ordered Sn0.875Ge0.125AsSe (space group P2), 2 GPa | r2SCAN+D3(BJ) | d_max from As to its first coordination shell 2.637 Å | relative volume change -7.168 %
SrCaZnAs2 (space group Cmc21), under biaxial strain of +1.6% in the (100) plane | HSE | d_max from As to its first coordination shell 3.222 Å | (100) out-of-plane strain -0.806 %
TaMoAs2 (space group Imm2), +1% biaxial strain in the (100) plane | r²SCAN | d_max from As to its first coordination shell 2.621 Å | (100) out-of-plane strain -0.791 %
AsCl2Br (space group P1), 8 GPa | HSE06+D3 | d_max from As to its first coordination shell 2.349 Å | relative volume change -37.79 %